monoclinic La6P5S (space group C2/m) | PBEsol | softest optical mode frequency at q = 0 (negative if unstable) 101.3 cm^-1
tetragonal Mg2Zr2Ti (space group I4/mmm) | EAM (force field) | softest optical mode frequency at q = 0 (negative if unstable) 85.70 cm^-1
orthorhombic ScHfAg (space group Pnma) | PBEsol | softest optical mode frequency at q = 0 (negative if unstable) 51.67 cm^-1
rhombohedral Fe2Co2Ge (space group R-3m) | MACE-MPA-0 (machine-learned potential) | softest optical mode frequency at q = 0 (negative if unstable) 173.2 cm^-1
monoclinic Au7Ag5 (space group C2/m) | PBEsol | softest optical mode frequency at q = 0 (negative if unstable) 43.85 cm^-1
monoclinic YNiZn3 (space group P21/m) | PET-OMat-S (machine-learned potential) | softest optical mode frequency at q = 0 (negative if unstable) 58.46 cm^-1
tetragonal Nb5Pd4Au (space group P4/mmm) | PBEsol | softest optical mode frequency at q = 0 (negative if unstable) 50.86 cm^-1
trigonal Co2Ni2Cu (space group P-3m1) | PET-OMat-S (machine-learned potential) | softest optical mode frequency at q = 0 (negative if unstable) 84.45 cm^-1
Y2Pd6Sb3 (space group P-62m) | MACE-MPA-0 (machine-learned potential) | softest optical mode frequency at q = 0 (negative if unstable) 50.58 cm^-1
monoclinic Ag2Zn8Ga (space group C2/m) | PBEsol | softest optical mode frequency at q = 0 (negative if unstable) 54.84 cm^-1
tetragonal HfGaAl (space group P4/nmm) | PET-MAD-S 1.6 (machine-learned potential) | softest optical mode frequency at q = 0 (negative if unstable) 80.54 cm^-1
tetragonal ordered Hg0.75Zn0.25Te (space group I-42m) | Stillinger-Weber (force field) | softest optical mode frequency at q = 0 (negative if unstable) 56.49 cm^-1
ScZr4N5 (space group I4/m) | PET-MAD-S 1.6 (machine-learned potential) | softest optical mode frequency at q = 0 (negative if unstable) 167.5 cm^-1
CoNiCu (space group P4mm) | PBEsol | softest optical mode frequency at q = 0 (negative if unstable) 104.0 cm^-1
monoclinic Y4RhNi (space group C2/c) | PET-OMat-S (machine-learned potential) | softest optical mode frequency at q = 0 (negative if unstable) 30.50 cm^-1
Y3Te2S2 (space group C2/m) | PET-OMat-S (machine-learned potential) | softest optical mode frequency at q = 0 (negative if unstable) 61.09 cm^-1